Calculated properties

At the r2SCAN on r2SCAN+rVV10 geometries level, a C atom (in CH3O; bonded to 3 H and O) of reacted MeOH (split into CH3O (on Hf) and H (on O)) on clean a-HfO₂ slab (coverage = 0.84/nm2) (remark: one small patch, and a learned potential made the glass; other products may be lower) shows a C Bader charge (ground state) of 0.59 e, a q_Bader(C) with the core hole (hole charge included) of -0.53 e and an increase in the adsorbate's Bader electron population with the core hole (an overestimate of the charge transfer) of 0.19.
According to r2SCAN on r2SCAN+rVV10 geometries, a C atom (in C5H5Co; bonded to H, 2 C and Co; one of 5 alike) of the adsorbed product of the step Co(C5H5)(CO)* → Co(C5H5)* + CO* (earlier: CoCp(CO)2 dissociates at its bond to CO) on clean Cu(111) (coverage = 1.14/nm2) (remark: may be in another magnetic state; the product may have lower forms) has a C Bader charge (ground state) of -0.12 e, a q_Bader(C) with the core hole (hole charge included) of -1.24 e and an increase in the adsorbate's Bader electron population with the core hole (an overestimate of the charge transfer) of 0.91.
At the r2SCAN on r2SCAN+rVV10 geometries level, a C atom (in a molecule with no bond to the surface; bonded to 3 H and C; one of 3 alike) of intact adsorbed tBuNH2 on amorphous SiO₂ bearing 4.1 OH groups per square nanometer (coverage = 0.69/nm2) (remark: one small patch, and a learned potential made the glass; the surface is metastable, as it has a lower form; at best metastable, as a reacted form is lower) shows a C Bader charge (ground state) of -0.05 e, a q_Bader(C) with the core hole (hole charge included) of -1.12 e, an increase in the adsorbate's Bader electron population with the core hole (an overestimate of the charge transfer) of 0.06 and a spread of initial-state C 1s binding-energy shifts over like sites (maximum minus minimum) of 0.10 eV.
At the r2SCAN on r2SCAN+rVV10 geometries level, a C atom (bonded to H and 2 C, and to W of the surface) of intact adsorbed HfCp(NMe2)3 on clean W(110) (coverage = 0.88/nm2) (remark: partly dissociated, with a bond stretched by over 18%) shows a C Bader charge (ground state) of -0.31 e, a q_Bader(C) with the core hole (hole charge included) of -1.17 e and an increase in the adsorbate's Bader electron population with the core hole (an overestimate of the charge transfer) of 0.85.
At the r²SCAN level, a magnesium–carbon defect pair (Mg_Si–C_Si) in 4H-SiC (4H polytype, charge -2, on the Si site with 4 C at 1.88 to 1.89 Å, atom: C with 4 C at 1.59 to 1.71 Å, part of the defect) shows a net Bader charge on C in the ground state of 0.09 e.
At the r2SCAN on r2SCAN+rVV10 geometries level, a C atom (bonded to 3 F, and to Mo of the surface) of intact adsorbed CF3 on clean Mo(110) (coverage = 0.89/nm2) shows a C Bader charge (ground state) of 1.30 e, a q_Bader(C) with the core hole (hole charge included) of 0.65 e and an increase in the adsorbate's Bader electron population with the core hole (an overestimate of the charge transfer) of 0.68.
According to r2SCAN on r2SCAN+rVV10 geometries, a C atom (bonded to O, and to Zr of the surface) of intact adsorbed CO on clean monoclinic ZrO₂(-111) surface (coverage = 0.75/nm2) has a C Bader charge (ground state) of 1.11 e.
According to r2SCAN on r2SCAN+rVV10 geometries, a C atom (bonded to 3 H and N; one of 2 alike) of intact adsorbed HNMe2 on hydroxylated (0001) surface of wurtzite ZnO with 5.6 bridging OH groups per nm² (coverage = 0.92/nm2) (remark: the slab has an unscreened polarization field; a bond of the surface opens) has a C Bader charge (ground state) of 0.30 e, a q_Bader(C) with the core hole (hole charge included) of -0.79 e and an increase in the adsorbate's Bader electron population with the core hole (an overestimate of the charge transfer) of 0.17.